[r2SCAN] Hf5Al11 (P4mm, No. 99): reflectance (450 nm) = 56 %, reflectance (550 nm) = 56 %, reflectance (633 nm) = 57 %, reflectance (650 nm) = 58 %